Simulation summary

According to HSE06 ΔSCF on r²SCAN geometries, a Ga atom (with a share of the trapped electrons; neighbours O at 1.83, 2.02 and 2.05 Å; nearest metal Zn at 2.37 Å; 1.56 Å from the defect) at an O vacancy holding one H (charge -1; as H on metal; the missing O was bonded to 2 Ga and 1 Zn; nearest metals Ga at 1.6 Å, Zn at 1.7 Å, Ga at 1.9 Å, Ga at 2.9 Å and Zn at 3.4 Å) in amorphous oxide with a metal composition of In:Ga:Zn = 1:3:2 (remark: not checked against measurements; a learned potential made the glass; it may ionize in a larger cell; metals trap two of the electrons, and in HSE06 such forms are almost never as stable as charge +1; without the cell's charged background, about 0.2 eV higher per unit of positive charge) has a Ga 2p chemical shift in binding energy, referenced to the average of all Ga sites in the defect-free film of -0.95 eV.